DFT results

Crystal & Space group & Case & Functional & Remark & Result \\
\hline
monoclinic barium bismuth oxide & C2/m, no. 12 & under +2.25% shear between [010] and [001] & RPBE & - & E_strain 1.140 meV atom⁻¹; shear stress 0.919 GPa \\
WMo3N4 & P3m1 & P3m1 order with 6% unlike pairs & r2SCAN meta-GGA & - & cell volume per atom 10.0 Å^3/atom \\
FeCo2 & C2/m, no. 12 & uniaxial strain ε = -1.5% along [001] & SevenNet-0 (machine-learned potential) & - & cell volume per atom 11.1 Å^3/atom \\
ZnSn2O5 & Cmcm, no. 63 & - & revTPSS & doubtful & directionally averaged hole effective mass (harmonic mean) 1.240 mₑ \\